| Crystal | System | Method | Remark | Result |
|---|---|---|---|---|
| excess nitrogen atom in a-Ir45Ta55 | one periodic cell, energetically preferred site, d(Ta) = 2.07, 2.08, 2.16, 2.21, 2.29, 2.42 Å, ZPE-uncorrected | RPBE on rescaled r²SCAN geometries | not checked against measurements; a learned potential made the glass | solution energy E_sol at the lowest-energy site (per atom, referenced to N2 gas) -1.54 eV |
| an extra C atom in amorphous Ru37Ta37N26 | in one cell, at the most stable site, with nearby atoms Ru 2.08, Ta 2.08, Ru 2.10, Ru 2.11, Ta 2.24, Ta 2.28 Å away, without zero-point energy | r2SCAN | not checked against measurements; a cell of the glass isn't fully settled; a learned potential made the glass | solution energy at the most stable site per atom, relative to diamond -0.52 eV |